Compound, Symmetry, Theory, Calculated min. direct gap (incl. SOC) [eV]
Rb2YbTe2, Ibam, r2SCAN+rVV10, 0.18
Tl2Pb3CeSe6, C2/m, r2SCAN+rVV10, 0.41
WBaN3, "C2/m, no. 12", DFT (r2SCAN), 1.44
CsAuBr2F, I4/mmm, r2SCAN+rVV10, 0.15